DFT results

| Crystal | Case | Functional | Remark | Result |
|---|---|---|---|---|
| regular Ge-Ge bond with 2 added H atoms near the GeO<sub>2</sub>/Ge(001) interface, model 2 | 0.0 Å into the Ge from interface 1 | DFT-HSE06 | one site in one model; the defect moves or rebonds away from this site; not checked against measurements | −ΔE for the capture of 2 free H atoms, with q = 0 before and after capture 4.75 eV; energy released on binding 2 free H atoms, E<sub>F</sub> = E<sub>VBM</sub> of Ge 4.75 eV; energy to remove 2 H atoms to the free-atom limit, Fermi level at the Ge midgap 4.75 eV; E<sub>b</sub> relative to 2 isolated H atoms (E<sub>b</sub> > 0 if bound), E<sub>F</sub> at the conduction band minimum of Ge 4.75 eV |
| single boron atom on a pristine suspended single-layer 1H-MoS<sub>2</sub> membrane | at the transition state for passing through | r2SCAN+rVV10 | the top may be in a higher spin state; the top is a crossing of two spin states, not a saddle | ΔE<sub>def</sub> of the membrane 1.45 eV; total magnetic moment 1 μ_B |
| Mo(110), with half a layer of O in threefold hollows (2×1) | one impact of a neutral 50 eV Ar atom, incident along the normal, aimed at a point 0.1 Å from the middle of the widest gap between the top atoms, on a line that passes 1.57 Å from Mo 0.1 Å below the top and 1.60 Å from Mo 0.1 Å below the top, slab at 0 K, depths below the host's highest atom, negative above it | r2SCAN molecular dynamics | one trajectory, not a mean | instantaneous separation r between the projectile and its nearest neighbour at 0.8 fs 3.78 Å; instantaneous separation r between the projectile and its nearest neighbour at 5 fs 3.35 Å; instantaneous separation r between the projectile and its nearest neighbour at 9.2 fs 2.99 Å; instantaneous separation r between the projectile and its nearest neighbour at 13.4 fs 2.52 Å; instantaneous separation r between the projectile and its nearest neighbour at 17.8 fs 2.06 Å; instantaneous separation r between the projectile and its nearest neighbour at 22.5 fs 1.74 Å |
| interstitial O in amorphous Ga-Zn-O with an Ga/Zn atomic ratio of 1/2 | at a site where it rests at charge 0 as a peroxide ion, with O bonded to Zn at 1.96 Å, Ga at 1.98 Å, and O bonded to Ga at 1.89 Å, Zn at 2.08 Å | DFT-r2SCAN | a learned potential made the glass; not checked against measurements, and a related check on crystals missed; the RPA puts such levels lower in energy; one site in one model | (0/-2) level's depth below the conduction band minimum 1.42 eV |
| [V(NH<sub>2</sub>OH)(H<sub>2</sub>O)<sub>5</sub>]³⁺ complex in water | octahedral, triplet, ligand bound by 1 O on N, protonated at amine N; ligand, in any protonation state: hydroxylamine | ωB97M-V/SMD//B3LYP-D4 with no outer waters | - | net atomic charge of vanadium from intrinsic atomic orbitals 1.52 e; NH<sub>2</sub>OH ligand group charge from intrinsic atomic orbital analysis 0.43 e; ⟨q<sub>IAO</sub>⟩ of the H₂O ligands 0.21 e; net atomic charge of the most positive H from IAO population analysis 0.454 e; atomic spin population of vanadium 2.00 |
| sinoite (disilicon dinitride oxide) | Fe<sub>Si</sub> defect, net spin 4 μB at charge 0 and 5 μB at charge -1 | DFT-r2SCAN | this method missed its lab check | (0/-1) level relative to the valence band maximum 1.05 eV; (0/-1) level's depth below the conduction band minimum 4.58 eV |
| reaction Ru(EtCp)* + H* → Ru* + EtCpH* on Ru(10-15) | EtCpH: 1-ethylcyclopentadiene | harmonic transition-state theory on optB88-vdW//rev-vdW-DF2 | the same calculation in rev-vdW-DF2 missed its lab check on barriers; an adsorbate's ring lies on the surface, and has nearly left its metal; the saddle is only one stage's, and another may be higher; DFT didn't follow the whole path | base-10 logarithm of the per-site forward rate constant in s⁻¹ at 200 °C and unit coverages -4.5; base-10 logarithm of the per-site forward rate constant in s⁻¹ at 300 °C and unit coverages -1.3; base-10 logarithm of the per-site forward rate constant in s⁻¹ at 400 °C and unit coverages 1.0 |
| 4-atom Sn nanocluster on a single-layer 1T-PtSe<sub>2</sub> nanosheet | lowest form found, unreacted with the surface | rev-vdW-DF2 | the same calculation in r2SCAN+rVV10 missed its lab check; the program warned about an electronic state | cohesive energy per atom of the adsorbed cluster, including its bonding to the surface, vs. free atoms (positive = bound) 2.65 eV |
| barium-doped tetragonal Hf<sub>0.5</sub>Zr<sub>0.5</sub>O<sub>2</sub> (space group P42/nmc) with Ba on 3.12% of its cation sites and compensating vacancies on 1.56% of its O sites | clamped to the polar phase's (111) plane at -1% biaxial strain, in its own lowest orientation, one quasi-random Zr16Hf15BaO63 cell | DFT-r2SCAN | the same calculation in r2SCAN+rVV10 missed its lab check; the tetragonal cell is distorted, and is tetragonal only on average | energy relative to the polar o-phase (Pca2_1) film 35.0 meV per formula unit |
| SiMe3(NHSiMe3) adsorbed on bare Al(111) | coverage 0.91 per nm², intact | r2SCAN+rVV10 | this method missed its lab check | E<sub>ad</sub> (negative values indicate attraction to the surface) -0.53 eV |
| HfO<sub>2</sub> + 9.38 at.% Al + 9.38 at.% P (cation basis), orthorhombic Pbca, antipolar | stress-free, one quasi-random Hf26Al3P3O64 cell | DFT (LDA) | not checked against measurements | calculated energy gap (counting any defect levels) 3.54 eV |
| SiH<sub>3</sub>CH<sub>3</sub> adsorbed on Si-terminated TaSi<sub>2</sub>(10-12) precovered with 9.2 Cl per nm² | 1.53 nm² cell | RPBE//rev-vdW-DF2 | the same calculation in rev-vdW-DF2 missed its lab check on clean surfaces; the surface itself rearranges; the layer has a lower arrangement that the search missed; may include a further rebuilding of the surface; the layer is metastable | adsorption energy, with more negative values meaning stronger binding 0.13 eV |
| aqueous reaction H6F2O4Si4 (SMILES F[Si]1(F)O[SiH2]O[SiH2]O[SiH2]O1) + H3PO4 → SiF2(OP(O)(OH)2)(OSiH2OSiH2OSiH2OH) | undissociated molecules at 1 mol/L in pure water, no explicit solvent | r2SCAN-D4/SMD//B3LYP-D4 | checked against only a few measurements | Gibbs free energy of reaction at 25 °C 32.5 kJ/mol |
| decomposition of SiH<sub>3</sub>N(CH<sub>3</sub>)<sub>2</sub>* to SiH<sub>2</sub>N(CH<sub>3</sub>)<sub>2</sub>* + H* on Ru/Si-terminated RuSi(110) in the CsCl structure type, preloaded with 12.3 F/nm² | 0.97 nm² cell | optB88-vdW//rev-vdW-DF2 | the same calculation in rev-vdW-DF2 missed its lab check on clean surfaces' barriers; the surface itself rearranges; the layer rearranges into a lower form than its reference; an adsorbed state may be short-lived; it may split as it lands; the layer has a lower arrangement that the search missed; counts from the reactant's rearranged layer; may include a further rebuilding of the surface | activation barrier relative to the adsorbed reactant 0.49 eV |
| reaction Ni(tmeda)Cl* + Al(CH3)2Cl2* → Ni(tmeda)(CH3)Cl* + Al(CH3)Cl2* on Al-terminated Ni2Al3(10-11) | tmeda: tetramethylethylenediamine | harmonic transition-state theory on r2SCAN+rVV10//rev-vdW-DF2 | the same calculation in rev-vdW-DF2 missed its lab check on barriers; a bond is so stretched that an adsorbate may be little more than its pieces; the barrier may be far too high, as the path may not begin at the reactant's lowest pose; further bonds break past the saddle | base-10 logarithm of the per-site reverse rate constant in s⁻¹ at 300 °C and unit coverages -1.6 |
| hydrolysis of the Ti–O bond in the TiO<sub>2</sub> cluster model Ti(OH)<sub>3</sub>-OTi(OH)<sub>3</sub> by H2O in aqueous solution | 6 further explicit waters, in pure water, hydrolysis | B3LYP-D4/C-PCM | this method missed its lab check; the metal has fewer neighbors than in many solids, so may react far more easily than its film; the metal may hold too few waters; ωB97M-V's barriers on metals are below measured ones; forms with a further bridge, which can be much lower, were left out | Gibbs free energy increase at 25 °C between the two points that define the ωB97M-V barrier 35.5 kJ/mol |